Formula, Case, Functional, Remark, Result
NH2 adsorbed on Al-terminated θ-CuAl2(001), 1.46 nm² cell, RPBE//rev-vdW-DF2, "not checked against measurements; the surface itself rearranges; at best metastable in rev-vdW-DF2; lies above a mixture of thinner and denser layers in rev-vdW-DF2; may be far too high, as forms that rebuild the surface were set aside", mean energy of formation per adsorbate from NH3(g) and H2(g) at 12.3 per nm² -0.23 eV; mean energy of formation per adsorbate from NH3(g) and H2(g) at 13.7 per nm² -0.10 eV
CH3C overlayer on Mo(321), 1.11 nm² cell, r²SCAN+rVV10//rev-vdW-DF2, at best metastable in rev-vdW-DF2, mean energy of formation per adsorbate from CH4(g) and H2(g) at 12.6 per nm² 2.05 eV
overlayer of F atoms on ε-TaN(10-11) (N termination), 1.12 nm² cell, rev-vdW-DF2, not checked against measurements, "integral formation energy per adsorbate at 0.9 nm⁻², referred to gaseous F2 -5.08 eV; integral formation energy per adsorbate at 3.6 nm⁻², referred to gaseous F2 -5.07 eV; integral formation energy per adsorbate at 7.1 nm⁻², referred to gaseous F2 -4.75 eV; integral formation energy per adsorbate at 10.7 nm⁻², referred to gaseous F2 -4.44 eV; integral formation energy per adsorbate at 12.5 nm⁻², referred to gaseous F2 -4.22 eV"
layer of surface-bound OH on (010)-oriented NiSi with nickel–silicon termination (unit cell with b < a < c), 1.16 nm² cell, RPBE//rev-vdW-DF2, not checked against measurements; the surface itself rearranges, mean energy of formation per adsorbate from H2O(g) and H2(g) at 8.7 per nm² -0.75 eV; mean energy of formation per adsorbate from H2O(g) and H2(g) at 10.4 per nm² -0.59 eV; mean energy of formation per adsorbate from H2O(g) and H2(g) at 12.1 per nm² -0.47 eV
"NH2 adlayer on the Si-terminated RhSi(011) surface (MnP-type structure, axes b < a < c)", 1.58 nm² cell, r²SCAN+rVV10//rev-vdW-DF2, "not checked against measurements; the surface itself rearranges; may be far too high, as forms that rebuild the surface were set aside", mean energy of formation per adsorbate from NH3(g) and H2(g) at 13.9 per nm² -0.13 eV
an adlayer of CuCp on Cu(111), 0.9 nm² cell, r²SCAN+rVV10//rev-vdW-DF2, not checked against measurements, "average formation energy per adsorbed species at 1.1 per square nanometre, referred to solid copper and the gases CH4 and H2 6.38 eV; average formation energy per adsorbed species at 3.3 per square nanometre, referred to solid copper and the gases CH4 and H2 6.24 eV; average formation energy per adsorbed species at 4.4 per square nanometre, referred to solid copper and the gases CH4 and H2 6.45 eV"
an adlayer of CH3C on Si-terminated C54-TiSi2(111), 1.36 nm² cell, rev-vdW-DF2, not checked against measurements, mean energy of formation per adsorbate from CH4(g) and H2(g) at 0.7 per nm² 1.86 eV; mean energy of formation per adsorbate from CH4(g) and H2(g) at 2.9 per nm² 1.82 eV; mean energy of formation per adsorbate from CH4(g) and H2(g) at 4.4 per nm² 1.79 eV; mean energy of formation per adsorbate from CH4(g) and H2(g) at 8.8 per nm² 2.11 eV
adlayer of acac on Si-terminated IrSi(011) (axes b < a < c), "1.57 nm² cell, acac: acetylacetonate", r²SCAN+rVV10//rev-vdW-DF2, not checked against measurements, "adlayer energy of formation normalized per adsorbate, 0.6 adsorbates per nm², reference gases CH4, H2O and H2 3.75 eV; adlayer energy of formation normalized per adsorbate, 1.3 adsorbates per nm², reference gases CH4, H2O and H2 3.75 eV; adlayer energy of formation normalized per adsorbate, 1.9 adsorbates per nm², reference gases CH4, H2O and H2 3.85 eV; adlayer energy of formation normalized per adsorbate, 2.5 adsorbates per nm², reference gases CH4, H2O and H2 3.98 eV; adlayer energy of formation normalized per adsorbate, 3.2 adsorbates per nm², reference gases CH4, H2O and H2 4.41 eV; adlayer energy of formation normalized per adsorbate, 5.1 adsorbates per nm², reference gases CH4, H2O and H2 5.27 eV"